GGA-PBEsol run on Cu2Al2Te3Se [C2, No. 5] (remark: doubtful) finished: static permittivity = 12
GGA-PBEsol run on GaAl2P3 [Imm2, No. 44], +1% uniaxial strain along [100] finished: static permittivity = 11
r²SCAN run on Ba2Al3GaSe8 [Pm, No. 6] finished: static permittivity = 8
GGA-PBEsol run on BeLiVO4 [I-4, No. 82], +2.25% biaxial strain in the (100) plane, other dimensions held finished: static permittivity = 8
GGA-PBEsol run on BiGaO3 [Cm, No. 8], at 3 GPa (remark: doubtful: two programs disagree under PBEsol) finished: static permittivity = 71
GGA-PBEsol run on KInS [P21/m, No. 11] (remark: doubtful) finished: static permittivity = 16
r²SCAN+D3(BJ)-ATM run on wurtzite GaP [P63mc] finished: static permittivity = 11 [lab value: GaP (zincblende, F-43m): static permittivity = 11.15 (300 K)]
r²SCAN run on Cs3PS3 [R3m, No. 160], +1.5% uniaxial strain along [1-100], other dimensions held finished: static permittivity = 9
GGA-PBEsol run on K2PdH2 [I4/mmm, No. 139] (remark: doubtful) finished: static permittivity = 10
GGA-PBEsol run on half-Heusler ZrIrSb finished: static permittivity = 22
r²SCAN run on KRbPdH2 [Cmcm, No. 63] finished: static permittivity = 9
GGA-PBEsol run on RbNaAsH [P3m1, No. 156], on the lattice of CsNaAsH (remark: doubtful) finished: static permittivity = 14
GGA-PBEsol run on MgBeZnSe3 [P3m1], +1.2% shear strain between [1-100] and [0001] finished: static permittivity = 9
GGA-PBEsol run on SrGeSn2O6 [Imm2, No. 44] finished: static permittivity = 43
GGA-PBEsol run on ordered BaTe0.75Se0.25 [Pm-3m, No. 221], on the lattice of Ba4PoTe3 finished: static permittivity = 20
GGA-PBEsol run on Li2YInSeS3 [Pm, No. 6] (remark: doubtful) finished: static permittivity = 23
r²SCAN run on Ca3SiO5 [P-43m, No. 215] finished: static permittivity = 10
GGA-PBEsol run on CdSiS3 [R-3, No. 148] finished: static permittivity = 19
GGA-PBEsol run on Cu2GaBS4 [I-4, No. 82] finished: static permittivity = 10
GGA-PBEsol run on Cs2H4AsP [Imm2] finished: static permittivity = 10
GGA-PBEsol run on ordered Sc0.5Al0.5N [I41/amd, No. 141], -3% biaxial strain in the (110) plane (remark: doubtful) finished: static permittivity = 75
GGA-PBEsol run on CaTl2I4 [C2/m, No. 12] finished: static permittivity = 12
GGA-PBEsol run on Ba3As2P4N8O6 [P-1, No. 2], +2.4% uniaxial strain along [001] finished: static permittivity = 13
r²SCAN run on SrThBr6 [R-3], +2% biaxial strain in the (0001) plane finished: static permittivity = 7
r²SCAN run on ordered MgSe0.5Te0.5 [I-42d, No. 122], +1.2% biaxial strain in the (001) plane finished: static permittivity = 7
r²SCAN run on Cs2PdH4 [P42/mnm, No. 136], +2.4% uniaxial strain along [001] finished: static permittivity = 6
r²SCAN run on Mg2CdZnSe4 [Amm2] finished: static permittivity = 8
GGA-PBEsol run on K2O [P42/mnm, No. 136] (remark: doubtful) finished: static permittivity = 11 [lab value: K2O (Fm-3m): static permittivity = 16 (at 450 MHz)]
r²SCAN run on LaPbO2Br [I4mm, No. 107], -1% biaxial strain in the (001) plane finished: static permittivity = 16
r²SCAN+D4 run on AuBiF4 [I41/amd, No. 141] finished: static permittivity = 39
r²SCAN run on La3InS6 [R3, No. 146] finished: static permittivity = 18
r²SCAN run on gamma-LiBO2 finished: static permittivity = 8